Q: What does PBEsol+SOC give for MnNiF6 [R-3, no. 148]?
A: The largest spin moment on one atom is 2.770 μB and the largest orbital moment on one atom, in size is 0.163 μB.

Task: estimate the PBEsol+DMFT result for the (11-20) face of Ir2CoAl [P3m1, no. 156] (thickness t = 5.4 Å).
Answer: largest lasting moment of a d shell in the paramagnet 0.990 μB, largest instantaneous moment of a d shell 1.641 μB and mass enhancement of the quasiparticles 1.756